First-principles data

LiPa3O8 [Pm-3m]; DFT-r2SCAN; electronic permittivity by r2SCAN: 5.37
Cu4Mg4NiO9 [Imm2], (501) facet; DFT-r2SCAN (remark: may be polar); surface energy: 0.97 J/m²
CsTa14W2Si16N40 [C2]; DFT-r2SCAN; shear modulus: 47 GPa; Young's modulus: 118 GPa
La3Bi5O8I4Cl4 [Pmm2]; DD-RSH-CAM with spin-orbit coupling; calculated band gap: 2.43 eV